An N atom (in NH2; bonded to 2 H, and to Ti of the surface; accepting an H bond from O) of the adsorbed product of the step NH3 → NH2* + H* (NH3 dissociates at a bond to H) on clean (110) face of TiO₂ in the rutile structure (0.87 nm⁻² coverage) was studied in r2SCAN ΔSCF on r2SCAN+rVV10 geometries (remark: not checked against measurements; the product may have lower forms), where its EB(N 1s) − EB(N 1s of N bonded to 3 H in gas-phase NH₃) equals -2.00 eV, its initial-state contribution to the nitrogen 1s chemical shift from nitrogen with 3 bonded hydrogen neighbours in NH₃ vapour equals 1.32 eV and its final-state contribution to the N 1s core-level shift relative to N bonded to 3 H in gas-phase NH₃ equals -3.32 eV.

An N atom (in C2H6N; bonded to 2 C, and to 2 Cu of the surface) of reacted Sn(NMe2)4 (split into C6H18N3Sn (on Cu) and C2H6N (on Cu)) on bare Cu(111) (coverage 0.67 per nm²) was studied in PBEsol ΔSCF on r2SCAN+rVV10 geometries (remark: not checked against measurements; other products may be lower), where its N 1s BE shift vs. N bonded to 2 C and Sn in Sn(NMe2)4(g) (WF of adsorbate-free surface added) equals -0.77 eV.

The N-Ti pair (N_O–Ti_Mg) in MgO (space group Fm-3m) (charge +1, atom: N with 1 Ti at 1.82 Å and 5 Mg at 2.15 to 2.23 Å, part of the defect) was studied in PBEsol ΔSCF on r2SCAN geometries (remark: such values missed their lab check), where its N 1s core-level binding energy shift relative to substitutional N on the O site in charge state -1 equals 2.58 eV.

An N atom (bonded to 3 Ga at 1.90 to 1.92 Å and 1 Hf at 2.61 Å; 0.0 Å from the defect's centre; 0.9 Å into the GaN from the interface at the N face (000-1) of GaN) at an N dangling bond (backed by three Ga) (charge -1; 0.9 Å into the GaN from the interface at the N face (000-1) of GaN) in a stack of HfO₂ on (0001) GaN was studied in r2SCAN ΔSCF on HSE06 geometries (remark: atoms' shifts narrowly missed their lab check; one small model of the interface), where its EB(N 1s) − ⟨EB⟩(N 1s inside defect-free GaN) equals -1.06 eV.

An N atom (bonded to 4 Si at 1.84 to 2.01 Å; 4.4 Å from the defect's centre; 5.3 Å into the amorphous Si3N4 from the other interface) at an N vacancy (charge +1; 6.2 Å into the amorphous Si3N4 from the interface) in a stack of layer of SiO₂ on top of Si₃N₄ was studied in HSE06 ΔSCF (remark: atoms' shifts narrowly missed their lab check; one small model of the interface), where its N 1s CLS vs. mean BE inside defect-free a-Si₃N₄ equals 1.99 eV.

Within HSE06 ΔSCF on r2SCAN geometries, the Nb-N pair (Nb_Hf–Nᵢ) in m-HfO₂ (charge +2, atom: N with 2 O at 1.44 to 1.49 Å, 1 Nb at 2.07 Å and 1 Hf at 2.60 Å, part of the defect) (remark: such values missed their lab check) is found to have a N 1s core-level binding energy shift relative to substitutional N on the O site in charge state -1 of 6.42 eV.

Within r2SCAN ΔSCF on r2SCAN+rVV10 geometries, an N atom (in C6H18HfN3; bonded to 2 C and Hf, and to Ge of the surface) of the adsorbed product of the step Hf(NMe2)3* → Hf(NMe2)2* + NMe2* (earlier: Hf(NMe2)4 dissociates at its bond to NMe2) on bare Ge(100), with buckled dimers (p(2×2)) (coverage 0.78 per nm²) (remark: not checked against measurements; the product may have lower forms) is found to have a N 1s binding energy shift relative to N bonded to 2 C and one Hf in gas-phase TDMAH of 1.31 eV, an initial-state contribution to the N 1s core-level shift relative to N bonded to 2 C and Hf in gas-phase Hf(NMe2)4 of 3.42 eV and a part of the N 1s core-level shift arising from screening of the core hole, referenced to N bonded to 2 C and Hf in tetrakis(dimethylamino)hafnium vapor of -2.11 eV.

Within PBEsol ΔSCF on r2SCAN+rVV10 geometries, an N atom (bonded to 2 C and Hf, and to Mo of the surface; one of 3 alike) of intact adsorbed Hf(NEtMe)4 on pristine molybdenum (110) substrate (0.65 nm⁻² coverage) (remark: not checked against measurements) is found to have a core-level N 1s binding-energy shift (relative to N bonded to 2 C and Hf in gaseous Hf(NEtMe)4, after adding the adsorbate-free surface's work function) of 0.61 eV.